Simulation summary

When ordered Sr2.5Ca1.5RuN4 (P1) is calculated with SevenNet-0 (machine-learned potential), the atomic volume is 18 Å³/atom.
We ran PET-OMat-S (machine-learned potential) on BaTi2Ir2 (I4/mmm) and found that its atomic volume is 22 Å³/atom.
We ran GGA-PBEsol on LiInTe2 (P-3m1) and found that its atomic volume is 26 Å³/atom.
When Hg2AgInSe4 (I-42m) is calculated with DFT-LDA, the atomic volume is 27 Å³/atom.